We ran r²SCAN on substitutional nitrogen on the oxygen site in an orthorhombic Hf0.5Zr0.5O2 capacitor with TiN(111) top and bottom electrodes (1.1 Å from the electrode's outer plane at interface 1, at a site bonded to 3 Ti + 1 Zr, 6.3×10¹³ per cm²) (remark: one site in one model) and found that its number of electrons transferred from the defect to the electrode (Bader) is -0.09, its closest-neighbor bond length of the N atom, to Ti is 1.98 Å and its net atomic charge of N from Bader analysis is -1.67 e.